Simulation summary

the gas-phase protolysis VOCl3 + HCOOH → VO(HCOO)Cl2 + HCl was studied in transition-state theory with Eckart tunneling on PW6B95-D3(BJ)//ωB97X-D3(BJ) (remark: the same calculation in ωB97M-V missed its lab check on rates), where its log10(k∞/cm³ molecule⁻¹ s⁻¹) at 100 °C equals -19.3, its log10(k∞/cm³ molecule⁻¹ s⁻¹) at 200 °C equals -18.3, its log10(k∞/cm³ molecule⁻¹ s⁻¹) at 300 °C equals -17.6 and its log10(k∞/cm³ molecule⁻¹ s⁻¹) at 400 °C equals -17.1.